Computed values

1. hexagonal AgS2Ta (No. 194), (10-10) facet, 8.5 Å film: r2SCAN+D3(BJ)-ATM calculated band gap 0.00 eV
2. tetragonal CoIn5 (No. 140), (100) facet, 10.4 Å film: HSE06 calculated band gap 0.00 eV
3. orthorhombic F3HMgRb2 (No. 71), (100) facet, 8.1 Å film: r²SCAN calculated band gap 4.25 eV
4. monoclinic Al2InPd8 (No. 12): PBEsol calculated band gap 0.00 eV
5. cubic Ca2H6Ru (No. 225), (111) facet, 12.3 Å film: HSE12s calculated band gap 4.06 eV
6. tetragonal CuIr8 (No. 139), (100) facet, 4.0 Å film: HISS calculated band gap 0.00 eV
7. trigonal AsBiCaO6 (No. 149): HSE06 calculated band gap 3.18 eV
8. orthorhombic Ag6La5Sr (No. 65): HSE12s calculated band gap 0.00 eV
9. monoclinic AsBi6Sb2Sn3 (No. 12): LDA calculated band gap 0.00 eV
10. monoclinic Ba2O8Sn3 (No. 12): PBEsol calculated band gap 2.23 eV
11. trigonal BiLa3S2 (No. 164), (11-20) facet, 4.3 Å film: HSE06 calculated band gap 0.00 eV
12. orthorhombic Au2InMg3 (No. 26), (110) facet, 4.0 Å film: HSE06 calculated band gap 0.00 eV